Simulation summary

| formula | symmetry | system | functional | result |
|---|---|---|---|---|
| Pt2CuSi | P4/mmm | - | sX-LDA | density of states N(E) averaged over approximately EF ± 0.2 eV 0.218 states/eV per atom; avg. Fermi velocity vF 9.556 10⁵ m/s |
| tetragonal TaNbZn | P4/nmm | - | SG4 | density of states N(E) averaged over approximately EF ± 0.2 eV 0.975 states/eV per atom |
| tetragonal Hf2Zr2O | P4/mmm | - | HISS | density of states N(E) averaged over approximately EF ± 0.2 eV 0.490 states/eV per atom |
| orthorhombic Pt2InZn | Pmmm | - | HSEsol+SOC | density of states N(E) averaged over approximately EF ± 0.2 eV 0.181 states/eV per atom |
| Au5Pt3 | P4/mmm | - | LDA | density of states N(E) averaged over approximately EF ± 0.2 eV 0.534 states/eV per atom |
| rhombohedral BaPd2Sb | R-3m | - | WC | density of states N(E) averaged over approximately EF ± 0.2 eV 0.526 states/eV per atom; avg. Fermi velocity vF 5.137 10⁵ m/s |
| Rh2ZnGe | P4/mmm | - | WC | density of states N(E) averaged over approximately EF ± 0.2 eV 0.380 states/eV per atom; avg. Fermi velocity vF 4.458 10⁵ m/s |
| Ti3Pd5 | P4/mmm | - | LDA | density of states N(E) averaged over approximately EF ± 0.2 eV 0.716 states/eV per atom |
| W2RuNi | Pmm2 | - | PBEsol | density of states N(E) averaged over approximately EF ± 0.2 eV 0.894 states/eV per atom; avg. Fermi velocity vF 3.571 10⁵ m/s |
| orthorhombic Mo2CoB2 | Immm | +1% equibiaxial strain in (001) | r2SCAN | density of states N(E) averaged over approximately EF ± 0.2 eV 0.522 states/eV per atom; energy difference ΔE with respect to the unstrained lattice 4.116 meV atom⁻¹; average in-plane normal stress (+ tensile, − compressive) 6.410 GPa |
| orthorhombic Ti3MoCN3 | Pmm2 | - | LAK | density of states N(E) averaged over approximately EF ± 0.2 eV 0.410 states/eV per atom |
| ZrAuMg4 | P6/mmm | - | PBEsol | density of states N(E) averaged over approximately EF ± 0.2 eV 0.457 states/eV per atom; elastic constant C11 123.8 GPa; elastic constant C12 40.23 GPa; elastic constant C13 28.61 GPa; elastic constant C33 163.2 GPa; elastic constant C44 -12.37 GPa |
| hexagonal Ti2CuAg3 | P-6m2 | -1.5% equibiaxial strain in (11-20) | vdW-DF-cx | density of states N(E) averaged over approximately EF ± 0.2 eV 0.736 states/eV per atom; energy difference ΔE with respect to the unstrained lattice 5.124 meV atom⁻¹; average in-plane normal stress (+ tensile, − compressive) -3.952 GPa |
| tetragonal HfIn2Tl | I-4m2 | - | PBEsol | density of states N(E) averaged over approximately EF ± 0.2 eV 0.361 states/eV per atom; avg. Fermi velocity vF 6.822 10⁵ m/s; arithmetic mean of the Voigt and Reuss shear moduli 41.15 GPa; E_Hill 105.8 GPa; elastic constant C11 121.3 GPa; elastic constant C12 77.95 GPa |
| trigonal LaY2NO2 | P-3m1 | - | HSE06 | density of states N(E) averaged over approximately EF ± 0.2 eV 0.119 states/eV per atom |
| eta-Ti3N2 | - | - | r2SCAN | density of states N(E) averaged over approximately EF ± 0.2 eV 0.626 states/eV per atom |